Calculated properties

1. Ba4Hf3S10 (space group I4/mmm), In substituting for Hf (site 2 of 2), 1 in 6: r2SCAN (remark: doubtful: the moment doesn't fit the electron count, so bands are partly filled on this k-mesh) total magnetic moment per cell 0.745 Bohr magnetons, largest local spin magnetic moment μ_spin 0.055 Bohr magnetons
2. orthorhombic NaNb₃O₈ (sodium triniobate) (space group #59), Cl atom occupying an O lattice site (Cl_O) (site 4 of 5), 1 in 32: HISS (remark: doubtful) total magnetic moment per cell 0.000 Bohr magnetons, largest local spin magnetic moment μ_spin 0.066 Bohr magnetons
3. InGa3Al2N6 (space group Pmm2), C substituting for N (site 2 of 4), 1 in 12: PBEsol (remark: doubtful) total magnetic moment per cell 0.310 Bohr magnetons, largest local spin magnetic moment μ_spin 0.099 Bohr magnetons
4. rhombohedral indium(II) selenide, W atom occupying an In lattice site (W_In) (site 2 of 2), 1 in 14: HSE03 (remark: doubtful) total magnetic moment per cell 1 Bohr magnetons, largest local spin magnetic moment μ_spin 0.811 Bohr magnetons
5. defect chalcopyrite cobalt thiogallate, In atom occupying a Co lattice site (In_Co), 20% In: mBEEF total magnetic moment per cell 11 Bohr magnetons, largest local spin magnetic moment μ_spin 2.309 Bohr magnetons
6. trigonal In₃Ni₂ (space group #164), vanadium atom occupying a Ni lattice site, 1 in 12: r2SCAN+rVV10 (remark: doubtful) total magnetic moment per cell 2.936 Bohr magnetons
7. La2YScO6 (space group R3), Sr substituting for La (site 2 of 2), 1 in 6: PBEsol+U total magnetic moment per cell 0.957 Bohr magnetons, largest local spin magnetic moment μ_spin 0.152 Bohr magnetons
8. monoclinic RbSb (space group #14), Si atom occupying a Sb lattice site (Si_Sb) (8-fold site), 1 in 16: LDA total magnetic moment per cell 0.984 Bohr magnetons, largest local spin magnetic moment μ_spin 0.470 Bohr magnetons
9. rhombohedral LiK₅Sb₂ (space group #166), Cd atom occupying a Li lattice site (Cd_Li), 1 in 4: r2SCAN+rVV10 (remark: doubtful) total magnetic moment per cell 0.250 Bohr magnetons, largest local spin magnetic moment μ_spin 0.019 Bohr magnetons
10. orthorhombic FeAgF₄ (space group #63), Mn atom occupying a Fe lattice site (Mn_Fe), 1 in 6: PBEsol (remark: not the ground state) total magnetic moment per cell 27 Bohr magnetons, largest local spin magnetic moment μ_spin 3.947 Bohr magnetons
11. cubic SrSiO₃ (strontium metasilicate) (space group #221), Ce atom occupying a Sr lattice site (Ce_Sr), 1 in 8: r2SCAN (remark: doubtful) total magnetic moment per cell 1.482 Bohr magnetons, largest local spin magnetic moment μ_spin 1.126 Bohr magnetons
12. tetradymite-type Sb2SeTe2 (space group R-3m), Mo substituting for Sb, 1 in 14: LDA total magnetic moment per cell 2.991 Bohr magnetons, largest local spin magnetic moment μ_spin 2.113 Bohr magnetons
13. LiCoPO4 (space group C2/c), neutral O vacancy (3-fold site), 42-atom cell: PBEsol total magnetic moment per cell 18 Bohr magnetons, largest local spin magnetic moment μ_spin 2.566 Bohr magnetons
14. monoclinic Al₃Ga₅As₄Sb₄ (space group #8), Sn atom occupying a Sb lattice site (Sn_Sb) (site 1 of 4), 1 in 8: PBEsol (remark: doubtful) total magnetic moment per cell 0.488 Bohr magnetons, largest local spin magnetic moment μ_spin 0.060 Bohr magnetons
15. hexagonal Pt₃Fe (space group #194), neutral vacant Pt site (Va_Pt), 24-atom cell: r2SCAN (remark: doubtful) total magnetic moment per cell 27.57 Bohr magnetons
16. Sr4P2ClBr (space group P2/m), neutral P vacancy (site 1 of 2), 32-atom cell: r2SCAN (remark: doubtful) total magnetic moment per cell 0.000 Bohr magnetons, largest local spin magnetic moment μ_spin 0.000 Bohr magnetons
17. Li3VF6 (space group C2/c), neutral F vacancy (site 1 of 9), 60-atom cell: PBEsol total magnetic moment per cell 13 Bohr magnetons, largest local spin magnetic moment μ_spin 1.756 Bohr magnetons
18. Ag3TiF7 (space group R3m), Bi substituting for Ti, 1 in 4: r2SCAN total magnetic moment per cell 1 Bohr magnetons, largest local spin magnetic moment μ_spin 0.128 Bohr magnetons
19. orthorhombic SnSc₂MgN₄ (space group #25), neutral vacant N site (Va_N) (next to 2 Mg, 2 Sc and 1 Sn), 32-atom cell: r2SCAN (remark: doubtful) total magnetic moment per cell 0.111 Bohr magnetons, largest local spin magnetic moment μ_spin 0.003 Bohr magnetons
20. monoclinic ZnBa₂As₂ (space group #15), Ga atom occupying a Zn lattice site (Ga_Zn), 1 in 6: PBEsol (remark: doubtful) total magnetic moment per cell 0.024 Bohr magnetons, largest local spin magnetic moment μ_spin 0.000 Bohr magnetons
21. Cs2IrPdO6 (space group P-3m1), neutral Pd interstitial, 30-atom cell: r2SCAN (remark: not the ground state) total magnetic moment per cell 9 Bohr magnetons, largest local spin magnetic moment μ_spin 1.114 Bohr magnetons
22. orthorhombic BaZrO₃ (barium zirconium oxide) (space group #74), Sc atom occupying a Zr lattice site (Sc_Zr), 1 in 8: LDA (remark: doubtful) total magnetic moment per cell 0.280 Bohr magnetons, largest local spin magnetic moment μ_spin 0.026 Bohr magnetons
23. trigonal RuAgKCl₆ (space group #149), neutral Ag interstitial (Agᵢ), 27-atom cell: r2SCAN total magnetic moment per cell 5 Bohr magnetons, largest local spin magnetic moment μ_spin 1.103 Bohr magnetons
24. ZnTiF6 (space group P-31c), V substituting for Ti, 1 in 6: r2SCAN total magnetic moment per cell 1 Bohr magnetons, largest local spin magnetic moment μ_spin 0.871 Bohr magnetons
25. cubic Ga₂Co₂₁B₆ (space group #225), Ir atom occupying a Co lattice site (Ir_Co) (next to 2 B), 1 in 21: optB88-vdW (remark: doubtful) total magnetic moment per cell 15.38 Bohr magnetons
26. tetragonal Hg₄CdTe₅ (space group #82), Sb atom occupying a Te lattice site (Sb_Te) (next to 4 Hg), 1 in 15: MS-PBEl (remark: doubtful) total magnetic moment per cell 0.429 Bohr magnetons, largest local spin magnetic moment μ_spin 0.036 Bohr magnetons
27. monoclinic PtNaCsAs₂ (space group #15), neutral vacant As site (Va_As), 30-atom cell: r2SCAN total magnetic moment per cell 1 Bohr magnetons, largest local spin magnetic moment μ_spin 0.148 Bohr magnetons
28. tetragonal Zr₃GeO₈ (space group #121), As atom occupying a Ge lattice site (As_Ge), 1 in 4: r2SCAN+rVV10 total magnetic moment per cell 1 Bohr magnetons, largest local spin magnetic moment μ_spin 0.174 Bohr magnetons
29. trigonal Al₂Ga₄P₃Sb₃ (space group #156), neutral vacant Ga site (Va_Ga) (site 2 of 4), 36-atom cell: AM05 (remark: doubtful) total magnetic moment per cell 0.412 Bohr magnetons, largest local spin magnetic moment μ_spin 0.097 Bohr magnetons
30. NiSe₂ (nickel diselenide), Br atom occupying a Se lattice site (Br_Se) in a sheet, 2.08% Br: PBEsol (remark: doubtful: the k-mesh, or the interpolation on it, may be too coarse) total magnetic moment per cell 0.914 Bohr magnetons, largest local spin magnetic moment μ_spin 0.074 Bohr magnetons
31. orthorhombic ZnTiN₂ (zinc titanium nitride) (space group #33), In atom occupying a Ti lattice site (In_Ti), 1 in 8: r2SCAN total magnetic moment per cell 1 Bohr magnetons, largest local spin magnetic moment μ_spin 0.111 Bohr magnetons
32. hexagonal La2O3 (space group P-3m1), Si substituting for O (6-fold site), 5.56% Si: optB88-vdW total magnetic moment per cell 2 Bohr magnetons, largest local spin magnetic moment μ_spin 1.227 Bohr magnetons